Calculated properties

At the r2SCAN+rVV10 level, SnHfS$_{2}$Se$_{2}$ (P2/m) (remark: doubtful: it includes the strain energy of another functional's geometry) shows a formation enthalpy of -1.07 eV/atom. According to PBEsol, CoFeSi$_{4}$ (11$\bar{2}$0) (R$\bar{3}$m) (3.8 Å film) (remark: doubtful) has a density of states N(E) averaged over approximately E$_{F}$ ± 0.2 eV of 0.782 states/eV per atom. According to PBE, NiCo$_{2}$Fe$_{3}$ (P4/mmm) has an elastic tensor component C$_{13}$ of 167.7 GPa, an elastic tensor component C$_{33}$ of 205.1 GPa, an elastic tensor component C$_{44}$ of 113.4 GPa and a maximum site-projected spin moment of 2.784 μB. According to MACE-MPA-0 (machine-learned potential), a neutral O interstitial in Zn2SSe (P3m1) (36-atom cell, from the pure elements) (remark: doubtful) has an energy of formation of -0.31 eV.